Q: What does DFT (r2SCAN) give for an O atom (bonded to 2 In and 1 Ga; to 3 In and 1 Ga without the defect; 3.61 Å from the defect) at interstitial H (charge -1; as a hydroxyl; nearest metals Ga at 2.5 Å, In at 2.7 Å, Zn at 3.0 Å, In at 3.4 Å and In at 3.5 Å) in amorphous InGaZnO4 cooled from the melt at 270 K/ps (remark: such values missed their lab check; a learned potential made the glass; it may ionize in a larger cell; metals trap two of the electrons, and in HSE06 such forms are almost never as stable as charge +1; the sign means little, as η is near 1)?
A: The NQCC C_Q for ¹⁷O is 4.67 MHz and the EFG tensor asymmetry is 0.95.